Calculated properties

CdGa₄O₈Zn (space group C2/m, monoclinic), (001) plane strained biaxially by +1%, remaining dimensions unchanged
functional: PBE
electron effective mass: 0.17 m₀

AuInS₃ (space group Cc, monoclinic), (001) biaxial strain, ε = -1.5%
functional: AM05
electron effective mass: 0.69 m₀

BeHgTe₄Zn₂ (space group C2, monoclinic), (001) biaxial strain, ε = +2.4%
functional: PBEsol
electron effective mass: 0.08 m₀

KO₆YZr₂ (space group Amm2, orthorhombic)
functional: PBE
remark: doubtful
electron effective mass: 1.24 m₀